Computed values

TiCuSn<sub>4</sub> intermetallic (space group P4/mcc), W<sub>Ti</sub> defect, 1 in 4; PET-OMAD-S (machine-learned potential); substitution energy 1.11 eV
ordered Sr<sub>0.5</sub>Ca<sub>0.5</sub>Si<sub>2</sub>(100) surface (space group I-4m2), 6.5 Å film; MACE-MPA-0 (machine-learned potential); surface energy γ 0.75 J m-2
ScIBr (space group P2<sub>1</sub>/m); r²SCAN+D3(BJ); unit cell dimension a 6.695 Å; b-axis length 3.897 Å; length of lattice vector c 6.871 Å
BaSbP2 (space group C2/m); HSEsol; calculated band gap E<sub>g</sub> 0.00 eV